[r2SCAN + T-matrix and Boltzmann transport] alpha-Al2O3 in R-3c, Nb_Al center, +2 charge state, 1 × 10²⁰ defects per cm³, excluding scattering by free carriers, isotropic average (remark: this method missed its lab check on dopants that give free carriers; the defect's scattering is probably a little low; may not be converged in the phonon mesh): reduction of the lattice thermal conductivity at 300 K = 29 %, added thermal resistivity at 300 K = 10 m K/kW
[PBEsol ΔSCF on r2SCAN+rVV10 geometries] (101) face of alpha-cristobalite SiO2 carrying 4.9 hydroxyls per square nanometre as single silanols, N atom (in C9H17HfN2O3; bonded to 2 C and Hf; accepting an H bond from O; one of 2 alike) of the adsorbed product of the step O-Hf(C5H5)(NMe2)2* + O3 → O-Hf(NMe2)2(C5H5O3)* (earlier: HfCp(NMe2)3 binds at O-H and loses NMe2 as HNMe2), adsorbed at an areal density of 0.61/nm² (remark: not checked against measurements; the product may have lower forms): core-level N 1s binding-energy shift (relative to N bonded to 2 C and Hf in gaseous HfCp(NMe2)3) = 0.48 eV
[HSE06 + Boltzmann transport with a constant mean free path] orthorhombic B4FeSc in Pbam, r²SCAN geometry, c < a < b setting (remark: the same calculation in r2SCAN missed its lab check): apparent carrier density from the size of the mean Hall coefficient at 295 K = 0.537 ×10²² cm⁻³, Hall mobility at 295 K per nm of mean free path = 1.53 cm²/(V s)
[RPBE] silicon dangling bond back-bonded to three silicon atoms near the interface of HfO2 with Si(001), 0.6 Å into the Si from interface 1, the upper (001) face of Si against HfO2, total charge 0, reaction: Si-H → H in one of that atom's back bonds (remark: one path at one site in one model; the same calculation in HSE06 missed its lab check): forward barrier = 1.35 eV, reverse barrier = 0.06 eV, reaction energy (final less initial state) = 1.29 eV